DFT results

DFT-r2SCAN run on NiZn3 (Pm-3m) finished: modulus of elasticity in shear = 44 GPa, modulus of elasticity = 120 GPa
DFT-r2SCAN run on Ti4Hg4C3 (P-3m1) finished: ρ_calc = 10.27 g/cm³, cohesive energy of the solid = 4.55 eV/atom, total DOS at the Fermi energy = 0.35 per eV per atom
DFT-r2SCAN run on SnTaO3 (Fd-3m) finished: total magnetic moment per atom = 0.00 μB/atom
DFT-r2SCAN run on LaPtN (P42/mmc), (102) surface (remark: perhaps lowered by a distortion) finished: E_surf = 0.90 J m⁻²
r2SCAN+U run on Ni12Rh2O15 (C2/m), (10-2) surface, on: cation finished: E_ads(H2O) on a metal or metalloid ion = -1.05 eV, E_ads(NH3) on a metal or metalloid ion = -1.60 eV, adsorption energy difference (H2O minus NH3) at a metal or metalloid cation site = 0.54 eV
optB86b-vdW run on CsLiAl4Sb2Te4 (C2) finished: atomic volume = 32.3 Å^3/atom
r2SCAN+rVV10 run on Mg2Cd3TeS4 (I-4m2), (001) surface finished: E_surf = 0.61 J m⁻²
DFT-r2SCAN run on Ba9Sc2Hf6O23F2 (I4/mmm) finished: formation energy per atom = -3.65 eV/atom
DFT-r2SCAN run on SrInGe4N7 (P63mc), (11-20) surface finished: E_surf = 1.67 J m⁻²
DFT-r2SCAN run on HfTaSi (Pnma), (103) surface finished: E_surf = 2.61 J m⁻²
r2SCAN+U+rVV10 run on BiFeO4 (I41md) finished: formation energy per atom = -1.27 eV/atom
DFT-r2SCAN run on Cu11Hg4Ge5Te20 (I-42m) finished: formation energy per atom = -0.14 eV/atom
DFT-r2SCAN run on Ru3SeS5 (P21) finished: calculated VBM–CBM gap = 0.76 eV
DFT-HSE06 run on NaBaSnTaO6 (P42/mmc) finished: atomic volume = 13.1 Å^3/atom
DFT-r2SCAN run on Pt11Ge6 (Imm2) finished: ρ_calc = 15.63 g/cm³, E_hull (compound itself excluded from the hull) = 60 meV per atom, cohesive energy of the solid = 5.42 eV/atom, total DOS at the Fermi energy = 0.21 per eV per atom
DFT-r2SCAN run on RaPb2TeSe2 (P-3m1) finished: modulus of elasticity in shear = 23 GPa, modulus of elasticity = 58 GPa
DFT-r2SCAN run on Hf2ReIr (P4/mmm) finished: ρ_calc = 17.65 g/cm³, E_hull (compound itself excluded from the hull) = 16 meV per atom, total DOS at the Fermi energy = 0.25 per eV per atom
DFT-r2SCAN run on Nb2Ga2GeSi (Pmma) finished: formation energy per atom = -0.41 eV/atom
r2SCAN+rVV10 run on Y4Mg4ON2Se5BrF (P-1), (122) surface finished: E_surf = 0.75 J m⁻²
r2SCAN+rVV10 run on KS9 (C2/c) finished: atomic volume = 27.3 Å^3/atom
DFT-r2SCAN run on Ac2Si2S7 (P21/c) finished: calculated VBM–CBM gap = 3.06 eV
r2SCANh run on Mg6NiFeO8 (I4/mmm) finished: calculated VBM–CBM gap = 2.22 eV
r2SCAN, with faces that a learned potential relaxed and DFT didn't run on LiInF4 (Pbcn) finished: 5 nm particle formation energy from slabs optimized with a machine learning potential rather than DFT = -2.889 eV/atom
r2SCAN+rVV10 run on Cd2Be3Se4S (Cmc21), (100) surface finished: E_surf = 0.52 J m⁻²
DFT-r2SCAN run on Sc6Mg2B8F (P3m1) finished: ρ_calc = 3.20 g/cm³, cohesive energy of the solid = 5.54 eV/atom, total DOS at the Fermi energy = 0.437 per eV per atom
DFT-HSE06 run on CsNaSiAs2 (Fddd) finished: calculated min. direct gap = 2.08 eV, calculated Eg^SOC = 1.94 eV
r2SCAN+rVV10 run on NaGdMg2(BF4)8 (C2/m) finished: formation energy per atom = -3.31 eV/atom
DFT-r2SCAN run on Sc5Pd9ZnSn4 (I-4), (211) surface finished: E_surf = 1.35 J m⁻²
DFT-r2SCAN run on Yb6Cu22Zn (R3m), H at an interstitial site finished: Eb of one added H atom = 1.11 eV, relaxation volume Ω_rel of an interstitial hydrogen atom = -3.2 Å3, ΔM_tot of the cell on adding one H atom = 0.00 Bohr magnetons
r2SCAN+rVV10 run on KY2InSe4 (P2/m) finished: B0 = 43 GPa
DFT-PBEsol run on AgHf8C4Br8 (P-3m1) finished: formation energy per atom = -1.10 eV/atom
DFT-r2SCAN run on TaGe2 (P6222) finished: B0 = 163 GPa